Simulation summary

compound, space group, system, theory, remark, result
amorphous InGaZnO4 of low density (5.24 g/cm³), -, "O atom (bonded to 3 In and 1 Zn; 3.38 Å from the defect) at an O vacancy (charge 0; the missing O was bonded to 2 Ga and 1 Zn; nearest metals Ga at 1.5 Å, Ga at 1.6 Å, Zn at 1.9 Å, Zn at 3.1 Å and Ga at 3.7 Å)", DFT-r2SCAN, not checked against measurements; a learned potential made the glass; with the core hole its sign may differ, O 1s BE shift (initial state only) vs. mean O BE of the defect-free film 0.18 eV; defect-induced initial-state shift in the O 1s binding energy of the same atom 0.01 eV
gas-phase dissociative ionization e⁻ + Si(vinyl)Cl2 → Si(vinyl)Cl + Cl⁺ + 2 e⁻, -, -, PBE0-D3(BJ)//ωB97X-D3(BJ), not checked against measurements, reaction threshold energy from thermochemistry at 0 K 16.37 eV
SiH(NMe2)3 adsorbed on bare Ru(0001), -, "coverage 0.99 per nm², intact", vdW-DF2, "the same calculation in r2SCAN+rVV10 missed its lab check; at best metastable, as a reacted form is lower in r2SCAN+rVV10", binding energy to the surface (negative if bound) -0.54 eV
anatase TiO2(001) ALD starting surface with 4.7 terminal hydroxyls (OH) per nm², -, "reaction O-H* + ZnEt2 → O-ZnEt* + C2H6 (first ligand exchange), 1.28 nm² surface cell", r2SCAN+rVV10, -, "difference in zero-point energy between the transition state and the adsorbed state -0.12 eV; ZPE correction to the apparent activation barrier, measured from the separated reactants -0.11 eV; ZPE correction to the adsorption energy of the unreacted adsorbed state 0.01 eV; ZPE(separated products) − ZPE(separated reactants) 0.00 eV"
gas-phase electron-impact dissociative ionization GeH3I + e⁻ → H⁺ + GeH2I + 2e⁻, -, -, ωB97M-V//ωB97X-D3(BJ), not checked against measurements, reaction threshold energy from thermochemistry at 0 K 16.86 eV
wurtzite GaN with 16.7% La on the cation sublattice, -, "zero pressure, single Ga40La8N48 SQS realization, uniform (no nucleation or domain walls) switching through the layered hexagonal structure", DFT (LDA), the same calculation in r2SCAN+rVV10 missed its lab check; real films switch at far lower fields, "E_c,int from the path's maximum slope, forward direction 32.9 MV/cm; intrinsic E_c from the steepest slope of the path (backward) 31.8 MV/cm"
Si(100)-(2×1):H with one H per dimer atom, -, "reaction Si-H* + SiMe3(NMe2) → Si-SiMe3* + HNMe2 (SiMe3(NMe2) = (dimethylamino)trimethylsilane), supercell area 1.18 nm², p_gas = 10 Pa", transition-state theory on r2SCAN+rVV10, this method missed its lab check on sticking probabilities, "activation energy of the reaction from the adsorbed state, from the local Arrhenius slope at 250 °C 1.36 eV; lg(A/s⁻¹) for the forward reaction of the adsorbed reactant, T = 250 °C 11.1; log10 of the rate constant from the adsorbed state in s⁻¹ at 250 °C -2.1; log10 k_r (reverse reaction, k_r in s⁻¹) at 250 °C 0.5; log10 γ (γ = reaction probability per collision) at 250 °C -15.7"
gas-phase ion-pair formation e⁻ + FeCpMe(CO) → FeMe(CO)⁺ + Cp⁻ + e⁻, -, -, r2SCAN-D4//ωB97X-D3(BJ), not checked against measurements, reaction threshold energy from thermochemistry at 0 K 9.24 eV
bare Mo(110), -, "reaction GaMe3 → GaMe2* + Me* (GaMe3 = trimethylgallium) at a full inhibitor layer of butanethiol (bound by BuSH → C4H9S* + ½ H2; 5.9 per nm²), less one molecule per cell,, 1.54 nm² cell, gas at 10 Pa", transition-state theory on rev-vdW-DF2//r2SCAN+rVV10, "not checked against measurements; from a constrained structure, not a true saddle; the top may be a constrained point on the way into the layer; with estimated vibrations", "activation energy of the reaction from the adsorbed state, from the local Arrhenius slope at 250 °C 0.79 eV; log10 of the rate constant from the adsorbed state in s⁻¹ at 250 °C 4.4; log10 k_r (reverse reaction, k_r in s⁻¹) at 250 °C 3.4; lg(r_f / s⁻¹) per site, reverse reaction excluded, T = 250 °C -5.0"
reaction Mo(Cp)* → Mo(cyclo[CCHCHCHCH])* + H* on Si-terminated Mo3Si(110), -, -, r2SCAN+rVV10//rev-vdW-DF2, this method puts whole depositions too far uphill, "reaction energy relative to isolated adsorbed species, without coadsorbate interactions 0.53 eV"
pristine W(110), -, "ordered monolayer of the amine C18H39N (R-NH2 → RNH2*, R = octadecyl), coverage 3.54 molecules nm⁻², 1 per surface cell", optB88-vdW on rev-vdW-DF2 geometries, not checked against measurements; noisy by about 0.05 eV, work function of the unfunctionalized surface 5.06 eV
SiH2OC(CH3)(CHC(CH3)(O))_ad → acac_ad + SiH2_ad on CoSi2(111) (Si termination), -, acac: acetylacetonate, rev-vdW-DF2, this method missed its lab check, transition-state energy relative to the adsorbed reactant 0.85 eV
gas-phase reaction BCl2(NHEt) → BCl2(NH2) + C2H4, -, -, PBE0-D3(BJ), not checked against measurements, "molar enthalpy of reaction, Δ_rH_m, at 298 K 89.3 kJ/mol; entropy of reaction at 298 K and 1 bar 147 J/(mol K)"
zinc blende AlN with Sc on 33.3% of the cation sites, -, "stress-free, one quasi-random Al32Sc16N48 cell", HSE06 on r2SCAN+rVV10 geometries, not checked against measurements, energy relative to the wurtzite phase 53.7 meV per formula unit
one Rh atom on free-standing monolayer 1H-TaS2 with one S vacancy in the upper face, -, -, RPBE on rev-vdW-DF2 geometries, not checked against measurements, "through-layer migration barrier for an atom landing on the upper face, relative to its landing site 2.04 eV; E_a for penetration of the sheet from below, from the landing site 2.00 eV"
alpha-Al2O3, R-3c, "Fe on Al's site, net spin 5 μB at charge 0 and 4 μB at charge -1", HISS, such values missed their lab check, "E_em^vert (e⁻ capture, initial q = 0) 3.72 eV; vertical absorption energy for exciting an electron from the defect at charge -1 to the conduction band 6.13 eV; vertical photoluminescence energy for hole capture at charge -1 3.32 eV; vertical optical transition energy for hole ionization at q = 0 5.72 eV"